Task: estimate the DFT-PBEsol result for a Sb dopant on a Co site in γ′-Co$_3$Ti (site fraction 1/24) (remark: doubtful: the cells may be in different spin or electronic states, so their differences needn't come from the stated change).
Answer: mean distance from the doped site to its 12 nearest neighbours 2.620 Å and change in volume per atom 1.215 %

Task: estimate the DFT-PBEsol result for a Zn dopant on a Sn site (next to 6 In and 6 Sn) in In-Sn compound In$_7$Sn$_5$ [Pmm2] (site fraction 1/15).
Answer: mean distance from the doped site to its 12 nearest neighbours 3.243 Å and change in volume per atom -0.982 %

Q: What does DFT-r2SCAN give for Pb substituting for In in La7In [Fm-3m] (1 in 4) (remark: doubtful: the k-mesh, or the interpolation on it, may be too coarse)?
A: The mean distance from the doped site to its 12 nearest neighbours is 3.605 Å.

Q: What does DFT-r2SCAN give for Al substituting for Fe (site 6 of 6) in Fe11Co [P-6m2] (2.27% Al) (remark: doubtful: the cells may be in different spin or electronic states, so their differences needn't come from the stated change)?
A: The mean distance from the doped site to its 12 nearest neighbours is 2.563 Å.

Q: What does DFT-r2SCAN give for an Ir dopant on a Mn site (next to 3 Al and 9 Mn) in gamma2-Al$_8$Mn$_5$ (site fraction 1/10)?
A: The mean distance from the doped site to its 12 nearest neighbours is 2.640 Å.

Q: What does DFT-r2SCAN give for a Sb dopant on a Fe site in L12-ordered Fe$_3$Pt (site fraction 1/24)?
A: The mean distance from the doped site to its 12 nearest neighbours is 2.762 Å.

Task: estimate the DFT-r2SCAN result for a Fe dopant on a Ca site in cubic CaO$_3$Si perovskite [Pm$\bar{3}$m] (site fraction 1/8) (remark: doubtful: the cell's symmetry or starting geometry may have kept it from a lower structure).
Answer: mean distance from the doped site to its 12 nearest neighbours 2.505 Å